PET-OMAD-S (machine-learned potential) gives MgTi3N [Pm-3m] a bulk modulus of 140 GPa. MACE-MPA-0 (machine-learned potential) predicts that MgTiIrPt [I-4m2] has a bulk modulus of 189 GPa. PBEsol predicts that ZnAlGaSe2STe [P1] has a bulk modulus of 42 GPa. HSE06 gives VNi [P4/mmm] a bulk modulus of 229 GPa. optPBE-vdW gives Al2Te2BrI [Cm] a bulk modulus of 12 GPa. SevenNet-l3i5 (machine-learned potential) predicts that IrCo2Al2Ga [I4/mmm] has a bulk modulus of 191 GPa. HSE06 gives BaLaAuGa [F-43m] a bulk modulus of 43 GPa. r2SCAN+rVV10 gives Mo3SSe5 [P3m1] a bulk modulus of 46 GPa.